Calculated properties

- NH2NH(ads) → NHNH(ads) + H(ads) on the Mo(111) surface: harmonic transition-state theory on RPBE//rev-vdW-DF2 log10 k_fwd (s⁻¹) at 200 °C 5.8, log10 k_fwd (s⁻¹) at 300 °C 7.0, log10 k_fwd (s⁻¹) at 400 °C 8.0, log10 of the backward rate constant in site⁻¹ s⁻¹ at 300 °C and unit coverages 4.1
- reaction Ru(EtCp)2* → Ru(EtCp)* + (EtCp)* on Ru(0001): harmonic transition-state theory on rev-vdW-DF2 (remark: this method missed its lab check on barriers; the path may rise further; only an estimate, as no saddle converged) log10 k_fwd (s⁻¹) at 200 °C -3.3, log10 k_fwd (s⁻¹) at 300 °C -0.4, log10 k_fwd (s⁻¹) at 400 °C 1.7, log10 of the backward rate constant in site⁻¹ s⁻¹ at 300 °C and unit coverages -21.1, log10 of the reaction probability per gas-surface collision at 300 °C -5.2